Within r2SCAN meta-GGA, Sc6CoGa5 (Cmmm) is found to have a saturation magnetic polarisation J_s of 0.065 T and a spin polarization at the Fermi level of 21 %. InHfF5 (Immm) was studied in r²SCAN+rVV10, where its hole effective mass along a equals 2.4 mₑ, its c-axis hole mass m_h,c equals 13 mₑ and its b-axis hole effective mass equals 14 mₑ. Within HSE06 hybrid DFT, SrB2C2 (I4/mcm) is found to have a calculated smallest valence-to-conduction band separation at the same k-point of 1.41 eV and a calculated band gap with SOC of 0.85 eV. Within r2SCAN meta-GGA, SrRhSi2 (R-3m) is found to have a nearest-neighbour bond length d(Rh–Si) of 2.44 Å and a nearest-neighbour bond length d(Sr–Si) of 3.19 Å.